Formula	Symmetry	System	Functional	Remark	Result
ScSi	Cmcm, #63	Sc-Si divacancy	PBEsol + transition-state theory with r2SCAN vibrations	the same calculation in r2SCAN missed its lab check on diffusion in compounds; a lower path may exist	log10 of the defect's own diffusion coefficient in cm²/s at 300 °C (along b) -18.6
pristine Ag(111)	-	ordered monolayer of the carboxylic acid C19H38O2 (R-COOH → RCOO* + ½ H2, R = octadecyl), 3.97 molecules per nm², 2 per cell	r2SCAN+rVV10 on rev-vdW-DF2 geometries	not checked against measurements	reaction energy per molecule (from the uncoated surface and the gas, negative if favourable) -1.94 eV; work function of the uncoated surface 4.53 eV
supported Ti_6 cluster on a single layer of WS2	-	-	r2SCAN+rVV10	this method missed its lab check; reactions weren't searched for, so a lower one may exist	energy of a form that breaks surface bonds, relative to the lowest intact form -5.42 eV
InGaZnO4	P2/m	W on In's site next to a vacancy of Ga, Ga and Zn ordered in rows, charge +1, spin 1/2, on the In site with 6 O at a mean 2.19 Å, about C1 symmetry, nucleus: Ga with 5 O at 1.81 to 2.15 Å, 2.15 Å from the atom with the most spin	DD-PBE0 on HSE06 geometries	not fully relaxed	quadrupole coupling eQVzz/h of ⁶⁹Ga -19.7 MHz; net spin on the atom (in its Voronoi cell) -0.006 electrons